Task: estimate the PET-MAD-S 1.6 (machine-learned potential) result for Ga2AlN3 (P-3m1, No. 164).
Answer: mean κ_lat (T = 300 K) 11.49 W/mK, lattice thermal conductivity κ_⊥ (normal to c) at 300 K 11.15 W/mK, κ_L along the c axis at 300 K 12.16 W/mK and directionally averaged lattice thermal conductivity at 300 K without isotope scattering 11.56 W/mK

Task: estimate the PBEsol result for B1 BaTe (1 GPa).
Answer: mean κ_lat (T = 300 K) 9.668 W/mK and directionally averaged lattice thermal conductivity at 300 K without isotope scattering 9.939 W/mK

Q: What does r2SCAN give for LiYPdSn (F-43m, No. 216)?
A: The mean κ_lat (T = 300 K) is 4.554 W/mK and the directionally averaged lattice thermal conductivity at 300 K without isotope scattering is 4.783 W/mK.

Q: What does PBEsol give for CdCN2 (R-3m, No. 166) (remark: doubtful: two programs disagree under PBEsol)?
A: The mean κ_lat (T = 300 K) is 6.976 W/mK, the κ_L along the c axis at 300 K is 9.524 W/mK and the directionally averaged lattice thermal conductivity at 300 K without isotope scattering is 7.031 W/mK.